Task: estimate the DFT-r2SCAN result for K on In's site in ZnInGaO4 (R3m) (ordered model, charge -2).
Answer: displacement of K from the lattice site 0.11 Å